First-principles data

At the r²SCAN level, Mn2ScSi2 in I4/mmm, No. 139 shows a density of electronic states g(E) within roughly 0.2 eV on either side of the Fermi level of 0.539 states/eV per atom, a spin polarization ratio near the Fermi energy of -21.78 % and a maximum site-projected spin moment of 2.441 Bohr magnetons.
At the LDA level, ZnCu2La2 in Immm, No. 71 shows a density of electronic states g(E) within roughly 0.2 eV on either side of the Fermi level of 0.857 states/eV per atom.
At the WC level, AuIr4Lu in F-43m, No. 216 (constrained to the LuNi4Au lattice) shows a density of electronic states g(E) within roughly 0.2 eV on either side of the Fermi level of 0.859 states/eV per atom.
According to PBEsol, Ru3Pt2Ni in P4/mmm (+1.5% biaxial strain in the (100) plane) has a density of electronic states g(E) within roughly 0.2 eV on either side of the Fermi level of 1.361 states/eV per atom, an E_strain of 9.868 meV per atom and an average in-plane stress (σ_xx + σ_yy)/2 (tensile > 0) of 7.578 GPa.
According to HSE06, GaTiSc2O in P4/mmm, No. 123 has a density of electronic states g(E) within roughly 0.2 eV on either side of the Fermi level of 0.456 states/eV per atom, a spin polarization ratio near the Fermi energy of -1.83 %, a Hill-averaged shear modulus G_H of 65.55 GPa, a VRH Young's modulus of 164.7 GPa, a c11 of 212.5 GPa and a c12 of 34.45 GPa.
At the vdW-DF level, Ta6Te3S in Amm2, No. 38 (-2% uniaxial strain parallel to [010]) shows a density of electronic states g(E) within roughly 0.2 eV on either side of the Fermi level of 0.584 states/eV per atom.
According to HSE06, L12 Ti3Au has a density of electronic states g(E) within roughly 0.2 eV on either side of the Fermi level of 1.074 states/eV per atom and an avg. Fermi velocity v_F of 2.427 10⁵ m/s.
At the MS-B86bl level, RuLaCa2Sr in P4/mmm, No. 123 shows a density of electronic states g(E) within roughly 0.2 eV on either side of the Fermi level of 0.889 states/eV per atom.
At the mBEEF level, IrY2Si in Amm2, No. 38 (+2% axial strain along [001] at fixed cross-section) shows a density of electronic states g(E) within roughly 0.2 eV on either side of the Fermi level of 0.657 states/eV per atom and an avg. Fermi velocity v_F of 3.199 10⁵ m/s.
At the AM05 level, B2 AuMg in Pm-3m (+0.75% biaxial strain in the (001) plane) shows a density of electronic states g(E) within roughly 0.2 eV on either side of the Fermi level of 0.284 states/eV per atom and an avg. Fermi velocity v_F of 13.37 10⁵ m/s.
At the LDA level, BiY2O2 in I4/mmm, No. 139 shows a density of electronic states g(E) within roughly 0.2 eV on either side of the Fermi level of 0.117 states/eV per atom.
According to MN15-L, RhW in Pmma, No. 51 has a density of electronic states g(E) within roughly 0.2 eV on either side of the Fermi level of 0.709 states/eV per atom and an avg. Fermi velocity v_F of 5.467 10⁵ m/s.
At the rVV10 level, PtTi2S4Se2 in P3m1, No. 156 shows a density of electronic states g(E) within roughly 0.2 eV on either side of the Fermi level of 0.243 states/eV per atom.
According to PBEsol, Sn2CuPdHf in I-4m2, No. 119 has a density of electronic states g(E) within roughly 0.2 eV on either side of the Fermi level of 0.369 states/eV per atom.
According to vdW-DF3-opt2, ScMgSe2 in R-3m, No. 166 has a density of electronic states g(E) within roughly 0.2 eV on either side of the Fermi level of 0.558 states/eV per atom and an avg. Fermi velocity v_F of 3.621 10⁵ m/s.
According to r²SCAN, Ti3S5Se in Cm, No. 8 has a density of electronic states g(E) within roughly 0.2 eV on either side of the Fermi level of 0.097 states/eV per atom.